Computed values

Crystal, Space group, Case, measured, Method, Remark, Result
Co8NiPt2, "Cm, #8", -, -, PBEsol, -, magnetic moment per atom 1.35 μ_B/atom
Rb2NaAlH6, "Fm-3m, #225", "V_Na^{0}, 40-atom cell, from the pure elements", -, PET-OMat-S (machine-learned potential), -, ΔEf 1.22 eV
ordered GaSe0.75S0.25, "C2/m, #12", "Se_S^{0}, 32-atom cell", -, r2SCAN+D3(BJ), -, calculated largest Eg near the Fermi energy 1.609 eV; calculated energy separation between the highest filled and lowest empty states 1.609 eV
ordered Ba0.5Sr0.5RuO3, "I-42m, #121", "Bi_Ru, 1 in 6", -, r2SCAN+D3(BJ), -, energy of substitution 0.54 eV
HfTa2Nb3N6, "P-6m2, #187", "Hf_Ta^{0}, 48-atom cell, from the pure elements", -, HSE06, doubtful: it includes the strain energy of another functional's geometry, ΔEf -0.90 eV
Rb2KYF6, P21/c, "neutral Xe interstitial, 40-atom cell, from the pure elements", -, HSE06, -, ΔEf 1.89 eV
SrAlVO5, "C2/c, #15", "v_Sr^{0}, 32-atom cell, from the pure elements", -, HSE06, doubtful: it includes the strain energy of another functional's geometry, ΔEf 9.59 eV
ordered Sn0.1Si0.9, "Cm, #8", "Ge_Si (site 1 of 5), 1 in 27", -, r2SCAN, -, energy of substitution 0.01 eV
Ta3W2Mo (010) surface, "Cmmm, #65", 6.8 Å film, -, PBEsol, -, mean density of states in a window of roughly ±0.2 eV centred on EF 0.993 states/eV per atom
Ta2PtPd4, C2/m, "(001) surface, 12.6 Å film", -, HSE06, doubtful: it includes the strain energy of another functional's geometry, surface energy per unit area 2.46 J/m^2
NbCuAl, I4mm, -, -, LDA, -, mean density of states in a window of roughly ±0.4 eV centred on EF 0.412 states/eV per atom
GeSc2Te4, "R3m, #160", -, -, LDA, -, ΔEf -0.91 eV atom⁻¹
Fr2NaAlCl6, "Fm-3m, #225", -, -, HSE06, -, electron effective mass 0.41 m_0
NaCaIrH6, F-43m, -, -, AM05, -, calculated largest Eg near the Fermi energy 3.366 eV; calculated energy separation between the highest filled and lowest empty states 3.366 eV
VCrRu2, "P4/mmm, #123", -, -, SevenNet-l3i5 (machine-learned potential), -, mean atomic volume 13.5 A^3/atom
triclinic magnesium pyrovanadate, -, "As_O (site 2 of 7), 7.14% As", -, HSE06, doubtful, calculated largest Eg near the Fermi energy 1.991 eV
Nb8Ir, "Fmmm, #69", "Nb_Ir^{0}, 36-atom cell, Nb-rich", -, r2SCAN+D3(BJ)-ATM, -, ΔEf -0.19 eV
MgHfSn2 (11-20) surface, "R-3m, #166", 8.3 Å film, -, HSE12, doubtful: it includes the strain energy of another functional's geometry, surface energy per unit area 0.94 J/m^2
CaLaY2C8, "Imma, #74", -, -, PET-OMAD-S (machine-learned potential), -, mean atomic volume 14.7 A^3/atom
ordered In0.5Ga0.5N, "Cc, #9", "Cu_i^{0}, 32-atom cell, from the pure elements", -, PBEsol, -, ΔEf 3.63 eV
La6ZnIn, I4/mmm, -, -, SevenNet-l3i5 (machine-learned potential), doubtful: it relaxed to a cell whose proportions differ from the given one's by over 8%, min. optical phonon freq. at Γ (imag. as negative) 15.68 1/cm
α-nickel molybdate, -, "Be_Ni (site 1 of 2), 1 in 4", undoped NiMoO4 (C2/m): band gap = 2.0 eV, HSE06, -, calculated largest Eg near the Fermi energy 3.881 eV; calculated energy separation between the highest filled and lowest empty states 3.881 eV; total spin moment ms of the cell 6 μB; largest atomic spin magnetic moment 1.738 μB
CsCl-type RhIn, -, "Ti_Rh, 1 in 16", -, HSE06, doubtful, energy of substitution 1.37 eV
ordered InTe0.5Se0.375S0.125, "P3m1, #156", "Sb_Te (site 1 of 4), 1 in 12", -, rVV10, -, calculated energy separation between the highest filled and lowest empty states 0.000 eV
SrMgAu2Zn2 (11-20) surface, "P-3m1, #164", 4.5 Å film, -, r2SCAN, -, E_vac − EF 3.78 eV
Fe3Co4, "R-3m, #166", -, -, r2SCAN, -, mean density of states in a window of roughly ±0.4 eV centred on EF 0.468 states/eV per atom; degree of spin polarisation around EF -47.07 %; largest atomic spin magnetic moment 2.926 μB
Pd4Cu3In2, C2/m, "(010) surface, 4.0 Å film", -, HISS, -, E_vac − EF 4.73 eV
RuRhTe4, "P2_1/c, #14", "V_Te^{0} (next to 2 Rh, 1 Ru and 1 Te), 24-atom cell, from the pure elements", -, r2SCAN, -, ΔEf 1.98 eV
VCoSi, "R-3m, #166", "Mn_Co (next to 2 Si and 6 V), 25% Mn", -, r2SCAN, -, calculated energy separation between the highest filled and lowest empty states 0.000 eV
Ta4V4FeCo3, "P422, #89", -, -, r2SCAN+rVV10, -, mean density of states in a window of roughly ±0.4 eV centred on EF 1.068 states/eV per atom; mixing enthalpy with respect to P4/nbm TaVCo and P4/nbm TaVFe -1.058 meV per atom
ordered In0.4Al0.6P0.2As0.8, "Cm, #8", -, -, TM, -, calculated energy band gap 1.29 eV
NiCuIn3, "P3m1, #156", "Pb_In (next to 3 Cu, 6 In and 2 Ni), 1 in 18", -, r2SCAN, -, energy of substitution 0.87 eV